Task: estimate the r²SCAN+SOC result for GaRhZr (10$\bar{1}$0) in P$\bar{6}$2m, No. 189 (18.7 Å slab).
Answer: density of states within about 0.2 eV of the Fermi energy 0.593 states/eV per atom

Task: estimate the r²SCAN-L result for the (110) surface of TiAu2Zn2 in Cmcm (8.2 Å film).
Answer: density of states within about 0.2 eV of the Fermi energy 0.712 states/eV per atom

Q: What does r²SCAN+SOC give for the (100) surface of MoSi2-type Au2Al in I4/mmm (8.3 Å film)?
A: The density of states within about 0.2 eV of the Fermi energy is 0.293 states/eV per atom.

Q: What does SOGGA give for nickel disulfide (100) in Pnnm, No. 58 (13.6 Å slab)?
A: The density of states within about 0.2 eV of the Fermi energy is 0.762 states/eV per atom.